With DFT-r2SCAN, we obtain for rhombohedral Li7NbO6 [R3, no. 146] (+2% (11-20) biaxial strain, out-of-plane dimension fixed) (remark: doubtful) an electron band mass of 2.97 m_e.

With rVV10, we obtain for C14H12Cl6Si2 [P-1] (+1.5% biaxial strain in the (001) plane, other dimensions held) (remark: doubtful) an electron band mass of 2.06 m_e.